DFT results

Within DFT (PBEsol), orthorhombic Sr<sub>3</sub>BaTe<sub>4</sub> in Cmmm is found to have a directionally averaged hole effective mass (harmonic mean) of 0.336 m_e, a VRH shear modulus G of 20.53 GPa, a VRH-averaged elastic modulus E of 51.45 GPa, a ν<sub>VRH</sub> of 0.253 and a longitudinal sound velocity v<sub>l</sub> (polycrystalline) of 3.510 km/s. cubic ZnCdK<sub>2</sub>F<sub>6</sub> in Fm-3m was studied in HLE17 (remark: doubtful), where its directionally averaged hole effective mass (harmonic mean) equals 1.273 m_e. cubic CdSrRb<sub>2</sub>Cl<sub>6</sub> in Fm-3m was studied in DFT (r2SCAN) (remark: doubtful: two programs disagree under PBEsol), where its directionally averaged hole effective mass (harmonic mean) equals 1.891 m_e. Within DFT (r2SCAN), monoclinic MgSiO<sub>3</sub> in C2/m is found to have a directionally averaged hole effective mass (harmonic mean) of 2.584 m_e. Within r²SCAN+rVV10, WMo2STe4Se in Cm is found to have a directionally averaged hole effective mass (harmonic mean) of 1.276 m_e, a maximum zone-centre vibrational frequency of the computational cell of 372.2 cm^-1 and an energy of mixing ΔE<sub>mix</sub> (reference states: WMo<sub>2</sub>SSe<sub>5</sub> and WMo<sub>2</sub>STe<sub>5</sub>, both in space group Cm) of 7.647 meV atom⁻¹. cubic NbAlCa<sub>2</sub>O<sub>6</sub> in Fm-3m was studied in DFT (PBEsol) (remark: doubtful), where its directionally averaged hole effective mass (harmonic mean) equals 1.130 m_e. Within DFT (PBEsol), trigonal Ba<sub>2</sub>H<sub>3</sub>Cl in P-3m1 (remark: doubtful) is found to have a directionally averaged hole effective mass (harmonic mean) of 0.346 m_e. Within DFT-LDA, AgGaCl3Br in P1 (remark: doubtful) is found to have a directionally averaged hole effective mass (harmonic mean) of 1.835 m_e.